DFT results

We ran PBE on O-site Cl in SrCu2O2 [Fddd, no. 70] (1 in 12) and found that its lattice constant a is 7.920 Å, its lattice constant b is 7.860 Å, its lattice constant c is 10.14 Å, its mean distance from the doped site to its 2 nearest neighbours is 2.447 Å and its change in volume per atom is 3.785 %.
When alpha-NaS is calculated with PBEsol, the lattice constant a is 7.594 Å, the lattice constant c is 5.267 Å, the density is 2.085 g/cm³, the mean distance to the nearest neighbour is 2.505 Å and the shortest distance between two atoms is 2.135 Å. In experiments on it, a = 7.629, c = 5.394 Å (α, Na2O2 type, X-ray diffraction) and the density is 2.01 g/cm³ (α, Na2O2 type).